Computed values

Q: What does transition-state theory on optB88-vdW//r²SCAN+rVV10 give for the reaction O-H* + SiMe3(NHSiMe3) → O-SiMe3* + SiMe3(NH2) (SiMe3(NHSiMe3) = hexamethyldisilazane) on methylated amorphous SiO₂ with 2.8 Si-CH₃/nm² and 1.4 OH/nm² (model of SiOCH) (1.45 nm² periodic slab, gas held at 10 Pa) (remark: not checked against measurements; one patch of a glass that a learned potential made; the slab may have a lower form)?
A: The log10 of the desorption rate constant of the gaseous product in s⁻¹ at 250 °C is 12.8.